First-principles data

When Na2CdSn (P63/mmc) (r2SCAN structure) is calculated with HSE06 + Boltzmann transport with a constant relaxation time (remark: the same calculation in r2SCAN missed its lab check on Hall coefficients for a constant mean free path; its Fermi surface is small, so slight doping could change this greatly; so anisotropic that a polycrystal's value can lie far from the mean), the ordinary weak-field Hall coefficient at 295 K (negative if electron-like) (field along a) is -894 ×10⁻¹⁰ m³/C, the ordinary weak-field Hall coefficient at 295 K (negative if electron-like) (field along c) is 678 ×10⁻¹⁰ m³/C and the ordinary weak-field Hall coefficient at 295 K (negative if electron-like) (averaged over directions) is -370 ×10⁻¹⁰ m³/C.

We ran LAK ΔSCF on r2SCAN geometries on an O atom (neighbours Zn at 1.95 Å (which has 4 O), In at 2.06 Å (5 O), In at 2.13 Å (6 O)) in amorphous ternary oxide containing indium and zinc in a mole ratio of 5 to 1 (pristine structure from quench run 2) (remark: not checked against measurements; a learned potential made the glass) and found that its core-level O 1s binding-energy shift (relative to its element's mean in the defect-free film) is -0.66 eV.